KAuI4 in P21/c
functional: HSE
computed minimum direct band gap: 1.120 eV